DFT results

the (100) β-RbCrCl$_3$ surface (6.0 Å film) was studied in PBEsol (remark: not the ground state), where its maximum site-projected spin moment equals 3.490 μ_B.

Within r2SCAN+D4, ordered Cd$_{0.2}$Hg$_{0.8}$Se$_{0.4}$Te$_{0.6}$ in F222 is found to have a calculated ε(lowest unoccupied) − ε(highest occupied) of 0.000 eV.

B_C in InTi4SiC2 in P-6m2 (1 of 8 replaced) was studied in r2SCAN, where its substitutional energy equals 1.27 eV.

Within PET-OMAD-S (machine-learned potential), the (10$\bar{1}$0) Sr$_6$RhSb$_2$ surface in P$\bar{6}$2m (15.0 Å film) is found to have a surface energy γ of 0.40 J m⁻².

ordered Co$_2$WSi$_{1.5}$Ge$_{0.5}$ in Amm2 was studied in r2SCAN, where its compression modulus equals 231 GPa.

CaAu2GeS4 in I222 was studied in sX-LDA, where its calculated bandgap equals 1.78 eV.

The (110) surface of SrRh2As2 in P21/c (7.8 Å film) was studied in PET-OMAD-S (machine-learned potential), where its surface energy γ equals 0.79 J m⁻².

the (101) Y$_5$Ru$_4$Ni surface in P4/mmm (13.2 Å film) was studied in r2SCAN+rVV10, where its electron work function equals 3.30 eV.

the (10$\bar{1}$1) Ti$_6$NO surface in P$\bar{3}$1c (8.0 Å film) was studied in PBEsol, where its electron work function equals 3.27 eV.

The (110) surface of CoPtSi in F-43m (3.9 Å film) was studied in PBEsol+DMFT, where its maximum dynamically screened moment of a d shell in the paramagnetic state equals 1.106 μ_B, its largest instantaneous d-shell moment m$_{inst}$ equals 1.602 μ_B and its quasiparticle mass enhancement equals 5.227.

Neutral interstitial F in AuAsO$_3$ in C2/m (30-atom cell, from the pure elements) was studied in SevenNet-l3i5 (machine-learned potential), where its formation energy equals -0.86 eV.

the (010) RhPd$_5$ surface in Cmmm (11.6 Å film) was studied in r2SCAN, where its average nearest-neighbor distance ⟨d$_{NN}$⟩ equals 2.720 Å, its slab thickness between the outermost nuclei equals 9.625 Å and its smallest interatomic separation equals 2.714 Å.